Calculated properties

Task: estimate the r²SCAN+rVV10 result for the point defect Re_In in zinc blende indium antimonide [#216].
Answer: closest rhenium–antimony distance, charge state +1 2.60 Å, Δr(Re) from the lattice site, q = +1 0.05 Å, closest rhenium–antimony distance, charge state 0 2.60 Å and Δr(Re) from the lattice site, q = 0 0.05 Å